Hf3 Pd2 Si4 Ta1 [Cm, monoclinic]
functional: optB88-vdW
remark: doubtful: it includes the strain energy of another functional's geometry
energy of mixing from Hf2PdSi2 and Ta2PdSi2 in the Immm structure: -6.188 meV/atom